First-principles data

## La2RuRh3Ge4 (P-4m2)
DFT (r2SCAN) results
volume-normalised absorption cross-section of a small spherical particle in water over 400–700 nm: 17 μm²/μm³
volume-normalised absorption cross-section of a small spherical particle in water over 700–1350 nm: 7.0 μm²/μm³